Relaxed structures from a DFT study of Ca on Al's site next to a vacancy of Al in AlN (P63mc)

They can include metastable forms and reference structures, such as a clean host or a free molecule. Learned potentials proposed many of the starting structures, and made any amorphous part.

A periodic cell (Al78CaN80, charge -3, net moment 1 μB), relaxed in HSE06:
159
Lattice="-12.4285 0 0 6.2142 -5.3817 9.9579 -1.5536 13.4542 0" pbc="T T T"
Al -12.413 1.816 0.005
Al -9.32 1.824 0.004
Al -10.878 4.489 0.005
Al -12.425 7.19 0.013
Al -9.302 7.153 0.022
Al -10.798 9.803 0.016
Al -4.653 9.875 0.005
Al -1.568 9.853 -0.001
Al -9.236 12.52 0.021
Al -3.099 12.536 0.007
Al -6.195 12.554 0.021
Ca -12.213 12.443 0.412
N -7.631 -0.8 1.834
N -10.884 9.679 1.827
N -4.644 -0.904 1.914
N -1.595 -0.902 1.911
N -9.332 1.82 1.914
N -6.204 1.828 1.899
N -3.106 1.79 1.901
N -0.024 1.848 1.911
N -10.878 4.498 1.908
N -7.754 4.49 1.898
N -4.656 4.491 1.881
N -1.574 4.492 1.891
N -9.294 7.145 1.914
N -0.028 7.149 1.907
N -6.205 7.176 1.892
N -3.118 7.171 1.891
N -7.763 9.862 1.897
N -4.665 9.864 1.908
N -1.571 9.866 1.909
Al -7.777 0.872 2.466
Al -4.675 0.89 2.475
Al -1.539 0.887 2.493
Al -9.313 3.604 2.491
Al -6.208 3.593 2.478
Al -3.113 3.581 2.473
Al -0.016 3.62 2.491
Al -10.875 6.301 2.484
Al -7.753 6.279 2.493
Al -4.663 6.278 2.48
Al -1.567 6.278 2.48
Al -9.355 8.99 2.468
Al -6.225 8.972 2.488
Al -3.111 8.964 2.486
Al 0.02 8.991 2.47
Al -7.816 11.679 2.469
Al -4.68 11.659 2.503
N 1.368 -0.782 2.588
Al -10.903 1.005 2.614
Al -1.649 11.634 2.614
N -6.22 -1.793 4.391
N -3.138 -1.794 4.404
N -7.771 0.924 4.392
N -4.666 0.898 4.385
N -1.553 0.898 4.404
N -9.308 3.626 4.393
N -6.213 3.595 4.377
N -3.107 3.585 4.374
N -0.015 3.625 4.395
N -7.751 6.288 4.392
N -4.665 6.272 4.379
N -1.562 6.279 4.379
N 1.556 6.288 4.388
N -9.319 8.964 4.386
N -6.219 8.966 4.39
N -3.129 8.951 4.382
N -0.022 8.96 4.391
N -0.135 -1.869 4.502
Al 1.487 -0.856 4.545
N 1.55 1.06 4.504
N -9.331 -1.792 4.663
Al -7.749 -0.866 4.963
Al -4.68 -0.898 4.979
Al -1.599 -0.897 5.026
Al -9.3 1.838 5.017
Al -6.216 1.802 4.969
Al -3.113 1.791 4.972
Al -0.025 1.839 5.023
Al -7.755 4.502 4.983
Al -4.661 4.478 4.964
Al -1.566 4.498 4.978
Al 1.556 4.497 4.98
Al -9.311 7.18 4.976
Al -6.206 7.18 5.005
Al -3.112 7.172 4.968
Al -0.004 7.175 4.969
Al -1.576 9.829 5.018
Al 1.542 9.826 4.967
Al -7.778 9.869 4.976
Al -4.668 9.865 4.983
N 1.544 -0.892 6.846
N -4.653 4.455 6.837
N -3.082 7.182 6.841
N -6.214 -3.589 6.873
N -3.101 -3.584 6.872
N 0.001 -3.615 6.906
N 3.11 -3.61 6.885
N -7.756 -0.885 6.881
N -4.665 -0.897 6.885
N -1.576 -0.887 6.911
N -6.208 1.793 6.871
N -3.109 1.786 6.868
N -0.022 1.815 6.91
N 3.128 1.814 6.907
N -7.759 4.485 6.869
N -1.553 4.487 6.869
N 1.559 4.488 6.882
N -9.309 7.176 6.871
N -6.189 7.169 6.901
N 0.012 7.169 6.866
Al 0.018 -1.789 7.419
Al 3.081 -1.782 7.409
Al 1.554 0.878 7.415
Al -6.219 -1.798 7.473
Al -3.114 -1.799 7.487
Al -7.76 0.902 7.474
Al -4.66 0.899 7.473
Al -1.56 0.901 7.487
Al -6.207 3.592 7.466
Al -3.102 3.582 7.469
Al 0.001 3.602 7.484
Al 3.118 3.6 7.486
Al -4.611 6.249 7.473
Al -7.754 6.278 7.517
Al -1.546 6.281 7.47
Al 1.567 6.286 7.475
Al -6.207 8.971 7.516
Al -3.114 8.959 7.479
Al 0.003 8.958 7.479
Al 3.117 8.965 7.476
N 0.003 -1.803 9.35
N 3.109 -1.798 9.346
N 1.553 0.888 9.347
N -3.038 3.512 9.342
N -6.217 3.58 9.347
N -4.362 6.101 9.258
N -1.465 6.261 9.343
N -1.559 -4.481 9.359
N 1.56 -4.488 9.379
N 4.669 -4.485 9.379
N -4.651 -4.323 9.352
N -6.23 -1.761 9.37
N -3.093 -1.756 9.381
N -4.657 0.9 9.374
N -1.536 0.888 9.378
N 4.662 0.903 9.371
N 0.018 3.587 9.375
N 3.09 3.562 9.377
N -7.882 6.195 9.351
N 1.549 6.281 9.368
Al 1.553 -0.906 9.922
Al 4.648 -0.89 9.945
Al 0.013 1.793 9.946
Al 3.097 1.781 9.944
Al -0.008 -3.597 9.957
Al 3.115 -3.588 9.953
Al -1.532 -0.897 9.952
Al -1.545 4.482 9.955

A periodic cell (Al78CaN80, charge -2, net moment 2 μB), relaxed in HSE06:
159
Lattice="-12.4285 0 0 6.2142 -5.3817 9.9579 -1.5536 13.4542 0" pbc="T T T"
Al -9.331 1.818 0.001
Al -10.873 4.488 0.003
Al -12.432 7.189 0.016
Al -9.316 7.158 0.007
Al -3.135 7.154 0.002
Al -1.624 9.807 0.024
Al -7.775 9.866 0.001
Al -9.318 12.533 0
Al -6.235 12.557 0.003
Ca -12.569 12.457 0.355
N -1.764 -0.767 1.799
N -1.565 9.714 1.844
N -7.737 -0.904 1.909
N -4.658 -0.899 1.905
N -9.298 1.832 1.907
N -6.212 1.785 1.898
N -3.102 1.806 1.894
N 0.015 1.819 1.91
N -10.866 4.488 1.905
N -7.75 4.493 1.895
N -4.667 4.474 1.883
N -1.559 4.493 1.897
N -3.139 7.142 1.902
N -9.313 7.167 1.906
N -6.215 7.172 1.89
N 0.02 7.16 1.91
N -10.862 9.867 1.906
N -7.765 9.862 1.907
N -4.671 9.856 1.895
Al -7.778 0.887 2.493
Al -4.653 0.897 2.483
Al -1.525 0.949 2.507
Al -9.303 3.607 2.488
Al -6.21 3.577 2.478
Al -3.11 3.601 2.479
Al -0.002 3.612 2.49
Al -10.872 6.28 2.492
Al -7.757 6.28 2.488
Al -4.673 6.266 2.487
Al -1.558 6.298 2.475
Al -9.324 8.964 2.492
Al -6.212 8.958 2.488
Al -3.081 8.972 2.468
Al -0.029 9.001 2.472
Al -4.681 11.62 2.507
Al -7.758 11.656 2.498
N -10.743 -0.803 2.572
Al -10.845 0.995 2.614
Al -10.801 11.631 2.614
N -6.181 -1.793 4.397
N -3.099 -1.794 4.392
N -7.763 0.897 4.4
N -4.652 0.897 4.388
N -1.549 0.918 4.397
N -9.306 3.615 4.385
N -6.207 3.581 4.375
N -3.109 3.595 4.382
N -0.016 3.619 4.392
N -7.757 6.28 4.386
N -4.673 6.273 4.388
N -1.562 6.288 4.38
N 1.555 6.276 4.388
N -9.304 8.952 4.388
N -6.207 8.966 4.39
N -3.115 8.96 4.382
N 0.016 8.965 4.39
N -9.195 -1.861 4.495
N 1.557 1.052 4.497
N -0.007 -1.79 4.643
Al 1.609 -0.859 4.579
Al -7.724 -0.895 5.023
Al -4.647 -0.896 4.988
Al -1.578 -0.866 4.998
Al -9.293 1.833 5.02
Al -6.209 1.793 4.979
Al -3.11 1.807 4.981
Al -0.012 1.838 5.026
Al -7.754 4.488 4.97
Al -4.665 4.484 4.978
Al -1.564 4.505 4.979
Al 1.556 4.486 4.975
Al -9.317 7.169 4.971
Al -6.213 7.177 5.005
Al -3.118 7.176 4.971
Al -0.003 7.177 4.965
Al -1.549 9.827 4.96
Al 1.571 9.834 5.015
Al -7.761 9.863 4.98
Al -4.651 9.86 4.984
N 1.56 -0.893 6.829
N -7.766 4.46 6.846
N -6.218 -3.582 6.869
N -3.103 -3.586 6.873
N -0.004 -3.606 6.878
N 3.105 -3.609 6.904
N -7.744 -0.884 6.91
N -4.653 -0.897 6.886
N -1.566 -0.885 6.891
N -6.206 1.79 6.876
N -3.11 1.795 6.878
N -0.021 1.811 6.91
N 3.127 1.801 6.9
N -4.663 4.473 6.862
N -1.564 4.49 6.88
N 1.548 4.479 6.87
N -9.343 7.18 6.853
N -6.227 7.169 6.902
N -3.114 7.177 6.864
N -0.016 7.171 6.864
Al 0.028 -1.785 7.412
Al 3.09 -1.782 7.416
Al 1.555 0.874 7.418
Al 1.536 6.275 7.448
Al -6.208 -1.796 7.485
Al -3.104 -1.8 7.483
Al -7.761 0.906 7.489
Al -4.66 0.898 7.476
Al -1.559 0.902 7.483
Al -6.215 3.59 7.47
Al -3.115 3.59 7.477
Al -0.008 3.598 7.482
Al 3.105 3.589 7.478
Al -7.802 6.25 7.467
Al -4.66 6.268 7.501
Al -1.569 6.284 7.471
Al -6.217 8.975 7.507
Al -3.114 8.964 7.472
Al -0.006 8.961 7.47
Al 3.113 8.967 7.463
N -4.667 -4.312 9.342
N -0.001 -1.805 9.345
N 3.107 -1.793 9.349
N 1.539 0.877 9.346
N 4.396 6.114 9.269
N -4.515 6.177 9.332
N 1.472 6.265 9.338
N -1.559 -4.49 9.375
N 1.55 -4.486 9.374
N 4.664 -4.481 9.357
N -6.23 -1.755 9.379
N -3.09 -1.761 9.375
N -4.662 0.899 9.373
N -1.55 0.893 9.375
N 4.657 0.909 9.384
N -3.087 3.546 9.371
N 3.043 3.529 9.353
N -6.212 3.583 9.355
N -0.015 3.585 9.374
N -1.54 6.276 9.368
Al -0.009 -3.591 9.949
Al 3.111 -3.583 9.94
Al -1.535 -0.896 9.949
Al 1.548 -0.908 9.927
Al 4.646 -0.883 9.95
Al 0.005 1.789 9.943
Al 1.542 4.479 9.949
Al 3.033 7.142 9.866
Al -6.209 -3.551 9.953
Al -4.637 4.462 9.954

A periodic cell (Al78CaN80, charge +1, net moment 1 μB), relaxed in HSE06:
159
Lattice="-12.4285 0 0 6.2142 -5.3817 9.9579 -1.5536 13.4542 0" pbc="T T T"
Al -12.414 1.802 0.002
Al -6.192 1.814 0.038
Al -9.368 1.885 0.033
Al -10.898 4.469 0.004
Al -7.74 4.473 0.01
Al -9.311 7.028 0.026
Al -3.114 7.174 0.004
Al -7.851 9.691 0.044
Al -4.67 9.868 0.001
Al -10.762 9.631 0.06
Al -5.906 12.756 0.136
N -4.669 -0.898 1.904
N -1.559 -0.904 1.894
N -9.325 1.81 1.914
N -6.217 1.792 1.911
N -3.115 1.782 1.889
N 0.001 1.79 1.907
N -10.877 4.483 1.907
N -7.762 4.485 1.912
N -4.663 4.484 1.904
N -1.554 4.483 1.9
N -9.318 7.156 1.921
N -6.217 7.184 1.899
N -3.11 7.175 1.917
N 0.009 7.184 1.896
N -10.859 9.867 1.896
N -7.779 9.868 1.889
N -4.673 9.874 1.891
N -1.543 9.868 1.893
N -7.793 -0.894 2.009
N -10.849 -0.907 2.103
Al -10.87 0.888 2.522
Al -7.786 0.866 2.489
Al -4.677 0.918 2.523
Al -1.544 0.891 2.485
Al -9.321 3.59 2.505
Al -6.22 3.582 2.494
Al -3.105 3.582 2.473
Al 0.003 3.577 2.488
Al -10.879 6.268 2.501
Al -7.759 6.271 2.506
Al -4.671 6.276 2.482
Al -1.542 6.275 2.469
Al -9.32 8.954 2.522
Al -6.215 8.974 2.491
Al -3.103 8.991 2.452
Al -0.003 8.978 2.493
Al -7.826 11.683 2.483
Al -4.644 11.652 2.51
Al -1.534 11.671 2.503
Al -10.842 11.678 2.584
N -3.107 9.013 4.335
N -6.198 -1.801 4.39
N -3.112 -1.776 4.383
N -0.018 -1.793 4.408
N -7.77 0.919 4.414
N -4.667 0.894 4.4
N -1.549 0.894 4.385
N 1.557 0.926 4.428
N -9.321 3.601 4.401
N -6.213 3.583 4.39
N -3.103 3.569 4.374
N 0.001 3.59 4.394
N -7.758 6.281 4.408
N -4.668 6.274 4.406
N -1.541 6.273 4.378
N 1.552 6.279 4.403
N -9.321 8.963 4.399
N -6.218 8.969 4.387
N 0.006 8.968 4.394
N -9.311 -1.822 4.473
Al -3.095 7.225 4.837
Al -4.655 4.452 4.934
Al -1.555 4.467 4.94
Al -4.664 9.887 4.949
Al -7.757 -0.889 4.966
Al -4.667 -0.903 4.989
Al -1.552 -0.896 4.985
Al 1.551 -0.89 4.953
Al -9.318 1.805 4.996
Al -6.223 1.792 4.991
Al -3.102 1.77 4.969
Al 0 1.795 4.987
Al -7.765 4.479 4.981
Al 1.555 4.482 4.984
Al -9.319 7.173 4.983
Al -6.224 7.19 4.985
Al 0.008 7.181 4.964
Al -7.772 9.876 4.982
Al -1.549 9.884 4.959
Al 1.559 9.858 5.013
N -3.086 7.269 6.704
N -3.105 -3.558 6.829
N -6.227 -3.588 6.866
N 0.016 -3.577 6.858
N 3.107 -3.601 6.907
N -7.759 -0.887 6.881
N -4.665 -0.905 6.883
N -1.549 -0.901 6.88
N 1.552 -0.886 6.876
N -6.203 1.801 6.894
N -3.103 1.752 6.861
N -0.008 1.805 6.892
N 3.109 1.804 6.896
N -7.757 4.475 6.872
N -4.63 4.462 6.855
N -1.573 4.479 6.866
N 1.551 4.49 6.891
N -9.325 7.176 6.874
N -6.171 7.174 6.941
N -0.025 7.167 6.904
Al -4.555 6.288 7.153
Al -1.627 6.303 7.244
Al 3.109 -1.78 7.444
Al -3.099 3.513 7.448
Al -3.111 9.012 7.375
Al -6.222 -1.795 7.475
Al -3.105 -1.782 7.47
Al 0.01 -1.785 7.458
Al -7.767 0.902 7.466
Al -4.664 0.878 7.47
Al -1.544 0.879 7.47
Al 1.556 0.902 7.46
Al -6.208 3.593 7.457
Al -0.002 3.594 7.458
Al 3.112 3.589 7.477
Al -7.781 6.262 7.48
Al 1.555 6.279 7.457
Al -6.208 9.033 7.471
Al -0.007 8.981 7.455
Al 3.115 8.966 7.476
N -3.724 5.907 9.043
N -2.475 5.904 9.045
N -4.643 -4.298 9.31
N -1.569 -4.25 9.269
N -7.84 6.2 9.32
N 1.554 -4.462 9.362
N 4.66 -4.49 9.376
N -6.241 -1.78 9.374
N 0.019 -1.799 9.368
N 3.108 -1.77 9.359
N -3.092 -1.734 9.369
N -4.681 0.867 9.371
N -1.52 0.864 9.371
N 1.551 0.906 9.371
N 4.658 0.919 9.375
N -3.088 3.368 9.353
N -6.173 3.625 9.366
N -0.031 3.622 9.364
N 3.089 3.575 9.381
N 1.538 6.283 9.361
Al 3.145 -3.537 9.948
Ca -5.79 7.052 9.854
Al 1.557 -0.886 9.954
Al 4.66 -0.879 9.953
Al -6.213 1.788 9.953
Al 0.003 1.79 9.954
Al 4.646 4.486 9.956
Al 3.183 7.166 9.956

A periodic cell (Al78CaN80, charge +2, net moment 2 μB), relaxed in HSE06:
159
Lattice="-12.4285 0 0 6.2142 -5.3817 9.9579 -1.5536 13.4542 0" pbc="T T T"
Al -3.137 1.831 0.028
Al -12.366 1.89 0.016
Al -7.764 4.5 0.004
Al -4.679 4.467 0.002
Al -1.553 4.481 0.005
Al -3.12 7.037 0.02
Al -9.31 7.17 0.011
Al -4.582 9.69 0.036
Al -1.659 9.629 0.052
Al -6.526 12.757 0.125
N -7.763 -0.903 1.887
N -4.651 -0.896 1.897
N -9.323 1.786 1.9
N -6.205 1.779 1.89
N -3.106 1.794 1.906
N 0.002 1.804 1.901
N -10.876 4.485 1.899
N -7.761 4.482 1.91
N -4.663 4.476 1.904
N -1.555 4.482 1.906
N -9.315 7.173 1.922
N -6.207 7.176 1.898
N -3.112 7.155 1.917
N -0.009 7.18 1.893
N -10.884 9.866 1.888
N -7.753 9.873 1.89
N -4.651 9.866 1.887
N -1.572 9.864 1.893
N -10.906 -0.915 2.062
N -1.551 -0.9 2.168
Al -10.876 0.881 2.505
Al -7.774 0.891 2.483
Al -4.652 0.924 2.53
Al -1.541 0.959 2.52
Al -9.324 3.576 2.472
Al -6.213 3.577 2.488
Al -3.106 3.598 2.499
Al 0.003 3.596 2.496
Al -10.884 6.274 2.47
Al -7.756 6.271 2.486
Al -4.668 6.264 2.504
Al -1.55 6.269 2.499
Al -3.111 8.943 2.523
Al -9.325 8.988 2.452
Al -6.222 8.958 2.49
Al 0.011 8.965 2.488
Al -7.796 11.649 2.506
Al -4.698 11.628 2.525
Al -10.889 11.668 2.49
Al -1.511 11.621 2.604
N -9.321 9.015 4.335
N -9.307 -1.789 4.394
N -6.203 -1.774 4.379
N -3.119 -1.794 4.4
N -7.762 0.894 4.381
N -4.656 0.9 4.404
N -1.553 0.902 4.409
N 1.544 0.911 4.408
N -9.325 3.577 4.376
N -6.212 3.574 4.384
N -3.104 3.587 4.392
N -0.004 3.589 4.397
N -7.756 6.276 4.412
N -4.666 6.274 4.405
N -1.551 6.277 4.399
N 1.54 6.275 4.379
N -6.205 8.97 4.385
N -3.11 8.964 4.395
N -0.009 8.971 4.387
N -0.021 -1.82 4.466
Al -9.334 7.225 4.836
Al -7.771 4.451 4.931
Al 1.557 4.469 4.945
Al -7.762 9.888 4.944
Al -7.767 -0.894 4.979
Al -4.664 -0.888 5.002
Al -1.564 -0.892 5.007
Al 1.56 -0.892 4.961
Al -9.322 1.777 4.964
Al -6.22 1.786 4.988
Al -3.107 1.801 4.999
Al 0.007 1.798 4.997
Al -4.662 4.471 4.976
Al -1.556 4.482 4.984
Al -6.198 7.187 4.984
Al -3.107 7.168 4.979
Al -0.008 7.18 4.962
Al -1.561 9.847 5.016
Al -4.655 9.867 4.991
Al 1.549 9.886 4.953
N -9.339 7.272 6.707
N -6.21 -3.554 6.823
N -3.091 -3.578 6.868
N 0 -3.603 6.902
N 3.092 -3.572 6.852
N -7.766 -0.899 6.874
N -4.654 -0.887 6.89
N -1.558 -0.888 6.894
N 1.548 -0.904 6.87
N -6.219 1.796 6.889
N -3.104 1.797 6.888
N 0.002 1.804 6.896
N 3.107 1.758 6.859
N -7.794 4.466 6.86
N -4.666 4.466 6.864
N -1.551 4.489 6.888
N 1.573 4.485 6.874
N -6.246 7.173 6.944
N -3.097 7.179 6.866
N 0.027 7.171 6.903
Al -7.867 6.292 7.138
Al 1.627 6.31 7.245
Al 3.1 3.516 7.444
Al -9.315 9.02 7.358
Al 0.009 8.982 7.45
Al -6.212 -1.777 7.463
Al -3.103 -1.787 7.487
Al -0.003 -1.791 7.456
Al 3.103 -1.783 7.453
Al -7.767 0.882 7.466
Al -4.657 0.906 7.475
Al -1.554 0.903 7.479
Al 1.547 0.878 7.458
Al -6.217 3.591 7.453
Al -3.107 3.585 7.476
Al 0.002 3.595 7.46
Al -4.631 6.252 7.464
Al -1.552 6.279 7.453
Al -6.217 9.036 7.462
Al -3.114 8.965 7.475
N 2.474 5.93 9.071
N 3.727 5.938 9.074
N -4.67 -4.302 9.302
N 4.675 -4.238 9.259
N -4.557 6.183 9.304
N -1.554 -4.492 9.373
N 1.556 -4.46 9.36
N -3.089 -1.764 9.382
N -0.009 -1.789 9.362
N 3.1 -1.788 9.364
N -6.219 -1.737 9.36
N -4.656 0.919 9.376
N -1.546 0.908 9.379
N 1.529 0.856 9.364
N 4.671 0.873 9.368
N 3.087 3.381 9.352
N -6.252 3.624 9.363
N -3.083 3.565 9.378
N 0.033 3.618 9.365
N -1.532 6.278 9.357
Ca -6.571 7.032 9.79
Al -4.636 4.473 9.95
Al -3.173 7.163 9.948
Al -3.119 -3.572 9.955
Al -0.043 -3.546 9.952
Al -4.649 -0.879 9.954
Al -6.216 1.783 9.951
Al 0.004 1.784 9.952
Al -1.543 4.481 9.956

A periodic cell (Al78CaN80, charge +1, net moment 1 μB), relaxed in HSE06:
159
Lattice="-12.4285 0 0 6.2142 -5.3817 9.9579 -1.5536 13.4542 0" pbc="T T T"
Al -9.337 1.809 0
Al -3.124 1.816 0.044
Al -12.376 1.886 0.031
Al -7.763 4.501 0
Al -4.677 4.462 0.003
Al -1.554 4.476 0.01
Al -3.12 7.035 0.025
Al -9.311 7.174 0.009
Al -4.576 9.697 0.046
Al -7.757 9.867 0.003
Al -9.398 12.546 0
Al -1.665 9.632 0.06
Al -6.519 12.756 0.141
N -7.76 -0.905 1.895
N -4.651 -0.896 1.909
N -9.32 1.788 1.904
N -6.204 1.78 1.893
N -3.102 1.795 1.917
N 0.006 1.809 1.912
N -10.876 4.487 1.902
N -7.759 4.484 1.908
N -4.66 4.477 1.907
N -1.554 4.485 1.911
N -9.315 7.175 1.921
N -6.205 7.182 1.898
N -3.112 7.157 1.922
N -0.009 7.184 1.899
N -10.883 9.866 1.894
N -7.752 9.874 1.893
N -4.647 9.87 1.891
N -1.568 9.866 1.897
N -1.529 -0.893 2.01
N -10.899 -0.912 2.1
Al -10.88 0.884 2.516
Al -7.773 0.89 2.487
Al -4.643 0.921 2.532
Al -1.535 0.867 2.491
Al -9.323 3.578 2.472
Al -6.21 3.577 2.488
Al -3.101 3.588 2.504
Al -0.001 3.588 2.502
Al -10.885 6.276 2.471
Al -7.753 6.275 2.483
Al -4.667 6.266 2.505
Al -1.551 6.272 2.503
Al -9.323 8.991 2.454
Al -6.21 8.973 2.492
Al -3.109 8.954 2.524
Al 0.004 8.978 2.494
Al -10.892 11.669 2.503
Al -7.781 11.652 2.513
Al -4.602 11.685 2.487
Al -1.587 11.677 2.582
N -9.319 9.013 4.337
N -9.299 -1.794 4.407
N -6.204 -1.775 4.387
N -3.125 -1.798 4.395
N -7.761 0.895 4.386
N -4.656 0.901 4.41
N -1.552 0.919 4.415
N 1.546 0.917 4.42
N -9.323 3.577 4.376
N -6.211 3.575 4.386
N -3.107 3.594 4.399
N -0.004 3.596 4.403
N -7.756 6.275 4.407
N -4.668 6.276 4.408
N -1.553 6.28 4.405
N 1.542 6.276 4.381
N -6.208 8.969 4.388
N -3.109 8.963 4.4
N -0.005 8.968 4.394
N -0.013 -1.825 4.47
Al -9.331 7.225 4.837
Al 1.555 -0.898 4.949
Al -7.77 4.452 4.931
Al 1.558 4.469 4.944
Al -7.762 9.887 4.95
Al -7.764 -0.896 4.986
Al -4.653 -0.895 4.996
Al -1.564 -0.888 4.967
Al -9.322 1.777 4.969
Al -6.216 1.785 4.99
Al -3.097 1.8 4.995
Al -0.003 1.798 4.995
Al -4.662 4.475 4.981
Al -1.556 4.484 4.988
Al -6.2 7.189 4.985
Al -3.11 7.173 4.985
Al -0.007 7.181 4.966
Al -4.657 9.879 4.984
Al -1.559 9.855 5.013
Al 1.551 9.883 4.961
N -9.337 7.27 6.705
N -6.212 -3.557 6.83
N -3.094 -3.581 6.87
N 0 -3.608 6.905
N 3.095 -3.578 6.86
N -7.765 -0.9 6.882
N -4.656 -0.887 6.892
N -1.559 -0.887 6.882
N 1.552 -0.905 6.87
N -6.22 1.796 6.892
N -3.107 1.802 6.892
N 0.004 1.807 6.9
N 3.11 1.757 6.864
N -7.793 4.462 6.855
N -4.669 4.472 6.871
N -1.551 4.491 6.894
N 1.574 4.481 6.869
N -6.252 7.173 6.941
N -3.104 7.176 6.875
N 0.027 7.168 6.907
Al -7.869 6.287 7.152
Al 1.63 6.306 7.245
Al -0.005 -1.79 7.444
Al 3.101 3.516 7.449
Al -9.313 9.012 7.377
Al -6.21 -1.78 7.47
Al -3.1 -1.785 7.479
Al 3.102 -1.787 7.459
Al -7.766 0.881 7.472
Al -4.656 0.905 7.475
Al -1.554 0.901 7.469
Al 1.548 0.875 7.456
Al -6.219 3.59 7.457
Al -3.11 3.588 7.479
Al 0.004 3.596 7.462
Al -4.646 6.259 7.481
Al -1.554 6.281 7.46
Al -6.218 9.033 7.471
Al -3.116 8.965 7.477
Al 0.01 8.981 7.458
N 2.479 5.908 9.046
N 3.728 5.909 9.043
N -4.675 -4.301 9.309
N 4.679 -4.248 9.271
N -4.587 6.196 9.321
N -1.557 -4.492 9.377
N 1.556 -4.462 9.365
N -3.089 -1.763 9.38
N -0.01 -1.79 9.358
N 3.101 -1.794 9.37
N -6.217 -1.737 9.366
N -4.656 0.92 9.379
N -1.546 0.912 9.376
N 1.529 0.853 9.366
N 4.671 0.87 9.374
N 3.086 3.374 9.355
N -6.255 3.62 9.366
N -3.087 3.574 9.382
N 0.035 3.624 9.367
N -1.536 6.284 9.364
Ca -6.635 7.05 9.851
Al -0.041 -3.548 9.953
Al -4.65 -0.88 9.956
Al -6.217 1.784 9.957
Al 0.006 1.788 9.951
Al -4.646 4.482 9.956

A periodic cell (Al78CaN80), relaxed in HSE06:
159
Lattice="-12.4285 0 0 6.2142 -5.3817 9.9579 -1.5536 13.4542 0" pbc="T T T"
Al -12.411 1.813 0
Al -10.899 4.468 0.002
Al -7.74 4.466 0.001
Al -9.313 7.023 0.024
Al -7.852 9.688 0.045
Al -10.764 9.633 0.059
Al -5.913 12.762 0.129
N -4.671 -0.905 1.898
N -1.557 -0.904 1.891
N -9.329 1.809 1.903
N -6.225 1.786 1.897
N -3.118 1.782 1.888
N -0.004 1.793 1.908
N -10.883 4.485 1.909
N -7.763 4.486 1.909
N -4.662 4.484 1.902
N -1.557 4.484 1.896
N -9.319 7.152 1.921
N -6.216 7.182 1.894
N -3.11 7.176 1.907
N 0.005 7.182 1.893
N -10.863 9.856 1.899
N -7.777 9.858 1.89
N -4.673 9.874 1.884
N -1.542 9.868 1.888
N -10.847 -0.908 2.108
N -7.798 -0.929 2.078
Al -3.101 8.992 2.447
Al -10.865 0.893 2.513
Al -7.792 0.85 2.457
Al -4.69 0.919 2.507
Al -1.547 0.891 2.481
Al -9.323 3.581 2.49
Al -6.223 3.569 2.475
Al -3.108 3.58 2.469
Al 0 3.578 2.486
Al -10.881 6.267 2.5
Al -7.758 6.267 2.503
Al -4.669 6.274 2.476
Al -1.546 6.275 2.466
Al -9.321 8.95 2.524
Al -6.212 8.971 2.491
Al -0.007 8.974 2.495
Al -7.825 11.673 2.496
Al -4.645 11.653 2.505
Al -1.531 11.672 2.5
Al -10.85 11.664 2.604
N -3.108 9.012 4.322
N -6.186 -1.811 4.401
N -3.11 -1.778 4.377
N -0.023 -1.798 4.405
N -7.773 0.92 4.406
N -4.668 0.891 4.391
N -1.551 0.893 4.383
N 1.553 0.925 4.426
N -9.322 3.603 4.395
N -6.213 3.583 4.381
N -3.103 3.569 4.371
N -0.001 3.591 4.393
N -7.756 6.283 4.406
N -4.666 6.275 4.397
N -1.543 6.273 4.373
N 1.551 6.281 4.404
N -9.322 8.961 4.4
N -6.216 8.966 4.383
N 0.001 8.963 4.393
N -9.326 -1.833 4.491
Al -3.096 7.232 4.845
Al -7.758 -0.892 4.938
Al -4.656 4.455 4.927
Al -1.558 4.47 4.941
Al -4.662 -0.905 4.99
Al -1.554 -0.9 4.986
Al 1.543 -0.893 4.957
Al -9.317 1.803 4.985
Al -6.226 1.789 4.978
Al -3.105 1.768 4.963
Al -0.001 1.794 4.983
Al -7.764 4.479 4.974
Al 1.555 4.481 4.98
Al -9.317 7.171 4.986
Al -6.219 7.19 4.985
Al 0.004 7.179 4.967
Al 1.553 9.85 5.022
Al -7.768 9.871 4.986
Al -4.658 9.884 4.957
Al -1.558 9.879 4.973
N -3.086 7.279 6.698
N -3.108 -3.555 6.822
N -4.63 4.464 6.849
N -6.231 -3.589 6.865
N 0.014 -3.58 6.858
N 3.105 -3.607 6.911
N -7.761 -0.887 6.868
N -4.664 -0.903 6.882
N -1.55 -0.9 6.879
N 1.546 -0.885 6.878
N -6.203 1.803 6.886
N -3.105 1.754 6.857
N -0.01 1.808 6.889
N 3.108 1.808 6.89
N -7.754 4.48 6.868
N -1.574 4.483 6.864
N 1.552 4.491 6.888
N -9.319 7.175 6.877
N -6.165 7.177 6.936
N -0.025 7.164 6.905
Al -4.545 6.295 7.159
Al -1.637 6.315 7.252
Al 3.107 -1.78 7.436
Al -3.1 3.515 7.447
Al -6.224 -1.793 7.468
Al -3.104 -1.788 7.481
Al 0.004 -1.796 7.472
Al -7.768 0.9 7.454
Al -4.666 0.878 7.468
Al -1.546 0.877 7.469
Al 1.554 0.902 7.458
Al -6.205 3.594 7.451
Al -0.004 3.597 7.455
Al 3.115 3.593 7.472
Al -7.765 6.269 7.488
Al 1.557 6.282 7.458
Al -6.202 9.043 7.474
Al -3.12 9.022 7.485
Al -0.018 8.982 7.463
Al 3.115 8.967 7.482
N -3.72 5.887 9.035
N -2.473 5.891 9.043
N -1.596 -4.359 9.298
N -4.647 -4.265 9.305
N -7.805 6.219 9.328
N 1.55 -4.456 9.362
N 4.658 -4.484 9.38
N -6.249 -1.768 9.369
N 0.024 -1.793 9.374
N 3.108 -1.766 9.354
N -3.105 -1.71 9.373
N -4.687 0.872 9.37
N -1.519 0.867 9.369
N 1.554 0.911 9.368
N 4.656 0.923 9.366
N -3.088 3.363 9.354
N -6.171 3.622 9.36
N -0.029 3.625 9.361
N 3.097 3.586 9.376
N 1.545 6.288 9.361
Al -0.076 -3.615 9.948
Al -3.079 -3.515 9.939
Al 3.129 -3.536 9.943
Al 1.55 -0.892 9.949
Al 4.655 -0.875 9.947
Al -6.216 1.79 9.949
Al 0.004 1.789 9.95
Ca -5.704 7.12 9.865
Al 3.101 1.798 9.954
Al 1.548 4.491 9.955
Al 4.66 4.501 9.952
Al 3.198 7.172 9.954
